DFT results

Crystal, Case, Theory, Remark, Result
wurtzite-type ZnO with beryllium substituted on 33.3% of the cation sites, "fully relaxed, single Zn32Be16O48 SQS, single domain", r2SCAN, the same calculation in r2SCAN+rVV10 missed its lab check, "piezoelectric constant d33 6.2 pm/V; piezoelectric constant d31 -3.3 pm/V; piezoelectric constant d15 -6.4 pm/V; piezoelectric constant d33,f of a clamped film (along c) 3.28 pm/V"
glassy InGaZnO4, "Ga atom (bonded to 4 O; 2.75 Å from the defect) at interstitial H (charge -1; as a hydroxyl; nearest metals In at 2.6 Å, Zn at 2.6 Å, Ga at 2.7 Å, Ga at 2.8 Å and In at 3.0 Å)", r2SCAN, "not checked against measurements; a learned potential made the glass; metals trap two of the electrons, and in HSE06 such forms are almost never as stable as charge +1; includes a lasting rearrangement of the glass; without the cell's charged background, about 0.2 eV higher per unit of positive charge; with the core hole its sign may differ", initial-state Ga 1s binding-energy shift (relative to its element's mean in the defect-free film) 0.07 eV; initial-state Ga 1s binding-energy shift (relative to the same atom without the defect) -0.13 eV